| crystal | symmetry | case | functional | remark | result |
|---|---|---|---|---|---|
| θ-Al2O3 | C2/m | vacancy of O, charge -1, spin 1/2, on the O site with 3 Al at a mean 1.79 Å, about Cs symmetry, nucleus: Al with 5 O at 1.89 to 2.07 Å, with the most spin | PBEsol on HSE06 geometries | the isotropic part lacks core polarization | isotropic ²⁷Al HFCC 659 MHz; ²⁷Al anisotropic hyperfine constant b (A∥ = a + 2b) 13.8 MHz |
| hydrogen-passivated silicon (111) surface | - | neutral Ga atom on Si's site, cell cross-section 1.15 nm² parallel to the surface | r2SCAN+rVV10 | - | average Ga-host bond distance d_avg (surface atomic layer) 2.41 angstrom; mean Ga–host bond length d_avg at a site in the second atomic layer 2.39 angstrom; ⟨d(Ga–host)⟩ for Ga in atomic layer 3 2.39 angstrom; mean length of the Ga atom's bonds to the host (in the fourth atomic layer) 2.38 Å; mean length of the Ga atom's bonds to the host (in the eighth atomic layer) 2.38 Å; mean length of the Ga atom's bonds to the host (in the top atomic layer, without that site's H) 2.34 Å |
| gaseous SnH3(NCO) | - | name: trihydrido(isocyanato)tin | binary-encounter-Bethe (BEB) theory on Hartree-Fock orbitals with an ωB97M-V threshold | not checked against measurements | electron collisional ionisation rate coefficient in a Maxwellian plasma with kT_e = 2 eV 1.4e-16 m³/s; electron collisional ionisation rate coefficient in a Maxwellian plasma with kT_e = 3 eV 1.3e-15 m³/s; electron collisional ionisation rate coefficient in a Maxwellian plasma with kT_e = 5 eV 9.8e-15 m³/s; electron collisional ionisation rate coefficient in a Maxwellian plasma with kT_e = 10 eV 5.6e-14 m³/s |
| Pt5GaP | P4/mmm | crystal structure from r2SCAN | r2SCAN + SOC + Boltzmann transport with a constant mean free path | not checked against measurements; the lattice has imaginary phonons at 295 K in one or more functionals | three-axis average of the transverse orbital MR at a field-mean free path product of 100 T nm 1.2 %; three-axis average of the transverse orbital MR at a field-mean free path product of 1000 T nm 45 %; orbital Δρ/ρ (B ∥ I, three-axis average, Bℓ = 100 T nm) 0.28 %; orbital Δρ/ρ (B ∥ I, three-axis average, Bℓ = 1000 T nm) 10 % |
| CH3NCHC(CH2)O_ad → CH3NCC(CH2)O_ad + H_ad on δ-Ni2Si (100) (Ni-terminated, axes b < a < c) | - | - | rev-vdW-DF2 | - | stretched C-H bond length in the TS geometry (bond breaking) 1.75 angstrom; imaginary frequency of the transition state (magnitude, rigid slab) 575 cm-1; net Bader charge of the adsorbate at the transition state -1.65 e; ZPVE correction to the forward barrier height -0.16 eV |
| 4H-SiC | - | C_i–C_Si complex, 4H polytype, charge +2, Cs symmetry, local vibrational mode: the 2nd highest of 5 | r²SCAN | - | change in harmonic wavenumber when both of the defect's carbon-12 atoms are replaced by carbon-13 -25.3 cm-1 |
| rutile TiO2 with 1 Si for Ti in 8 formula units | - | (110) film clamped to the lattice of IrO2, space group Cm, the ideal rutile cell's axes a ≤ b, single domain at 0 K and fixed strain | LDA | the same calculation in r2SCAN+rVV10 missed its lab check; for one orientation of the dopants; the cell is polar, so this may be a frozen ferroelectric's response; undoped rutile TiO2 comes out much too soft | out-of-plane dielectric constant between fields of ±1 MV/cm 61.7; out-of-plane induced polarization at 1 MV/cm (stiffer sense) 5.28 μC cm⁻²; capacitive energy density at 1 MV/cm (E ⊥ film plane, stiffer bias direction) 2.63 J/cm³ |
| single interstitial Ir atom in a-HfSiO4 | - | +1 charge state, average over supercells | PBEsol on r2SCAN geometries | not checked against measurements; a learned potential made the glass | migration energy barrier to a distance of 10 Å, referenced to the lowest site 2.65 eV |